Simulation summary

formula & symmetry & system & theory & remark & result \\
\hline
amorphous HfO2 surface with an F coverage of 6.7 nm⁻² & - & ligand transfer F* + Hacac → acac* + HF, which hands acac to a top Hf atom (originally bonded to 5 F and 1 O), 1.19 nm² surface cell & r2SCAN+rVV10 & one patch of a glass that a learned potential made; the product has a lower form; the surface is metastable, as it has a lower form & product-state length of the new O-Hf bond 2.12 Å \\
alpha-Al2O3 & R-3c, rhombohedral & As incorporated on the O sublattice (As_O), charge state +5, off-site As (interstitial–vacancy-like), free-carrier scattering neglected, defect concentration 1×10²⁰ cm⁻³, directionally averaged & PBEsol (partly with r2SCAN force constants) + T-matrix and Boltzmann transport & the same calculation in r2SCAN missed its lab check on dopants that give free carriers; rough, as an atom is too loosely held to be harmonic & lattice thermal conductivity at room temperature with defect scattering from the mass difference only 30.5 W/m·K \\
P42/nmc tetragonal Hf0.5Zr0.5O2 containing 12.5% gallium and 12.5% niobium on the metal sites & - & zero stress, one Hf12Zr12Ga4Nb4O64 special quasirandom structure (SQS) & LDA & the same calculation in r2SCAN+rVV10 missed its lab check; the tetragonal cell is distorted, and is tetragonal only on average & total energy relative to the ferroelectric orthorhombic phase (Pca21) -12.8 meV per formula unit \\
dissociation of adsorbed SiHCH3 into adsorbed CH3 and SiH on the Si-terminated CoSi2(111) surface & - & - & harmonic transition-state theory on r2SCAN+rVV10//rev-vdW-DF2 & the same calculation in rev-vdW-DF2 missed its lab check on barriers & log10 of the forward rate constant in s⁻¹ at 200 °C -2.0; log10 of the forward rate constant in s⁻¹ at 300 °C 0.5; log10 of the forward rate constant in s⁻¹ at 400 °C 2.3; log10(k_rev/s⁻¹) at 300 °C, per site at unit coverages -0.2 \\
clean RuAl(110) surface & - & surface Al atom (bonded to 6 Ru and 2 Al, and to O of the adsorbate; 0.1 Å above the adsorbate-free surface's top heavy atom) beside intact adsorbed hexafluoroacetylacetone (enol), adsorbed at an areal density of 1.00/nm² & r2SCAN ΔSCF on r2SCAN+rVV10 geometries & its lab check passed, but had no case like this & Al 2p3/2 core-level shift with respect to the substrate line 0.74 eV; initial-state term of ΔEB(Al 2p3/2) relative to the substrate line 0.82 eV; final-state relaxation term in BE(Al 2p3/2) − BE(substrate Al 2p3/2) -0.08 eV \\
hexagonal GeO2 & - & O vacancy defect (Vac_O), charge +1, spin 1/2, about C1 symmetry, nucleus: Ge with 4 O at 1.70 to 1.92 Å, part of the defect, 4.39 Å from the atom with the most spin & r2SCAN on HSE06 geometries & this charge is never the stable one & nuclear quadrupole coupling constant CQ of ⁷³Ge -60.9 MHz; Voronoi spin population of the atom 0.002 electrons \\
rutile TiO2 with 2 Lu for Ti and 1 O vacancy in 12 formula units & - & lowest arrangement found, stress-free, space group Pm, the ideal rutile cell's axes a ≤ b & PBEsol on r2SCAN+rVV10 geometries & this method missed its lab check; the rutile cell can't hold a distortion that may lower it & ε∞ along a 5.93; bb component of the electronic dielectric tensor 5.93; optical permittivity ε∞ along c 6.58 \\
Al(CH3)2 adsorbed on Co(0001) & - & - & rev-vdW-DF2 & - & adsorbate net charge from Bader charge analysis 0.64 e; adsorption-induced work function shift Δφ for a surface area of 0.85 nm² per adsorbate -0.50 eV; highest adsorbate normal-mode frequency (harmonic approximation) 3024 cm⁻¹ \\